* Mo/Si-terminated A15 Mo3Si(100) with one adsorbed F atom per cell, 95 Å² surface cell: r2SCAN mean Mo-F bond length between added atoms and the substrate 2.10 Å